First-principles data

r2SCAN meta-GGA run on Li₂B₁₀H₁₀ (lithium closo-decaborate) (P6₄22), (0001) surface, terminated by 2 H, with Li beneath finished: outer atoms move out from slab middle (H) = 0.04 Å